Simulation summary

Q: What does rev-vdW-DF2 give for the δ-Ni$_{2}$Si(100) slab in which one Si atom 0.6 Å below the Ni-terminated surface is replaced by Pd (axes b < a < c) (remark: this method missed its lab check on pure metals)?
A: The segregation energy (from the like site 3.5 Å deep, negative if this site is favored) is 0.00 eV.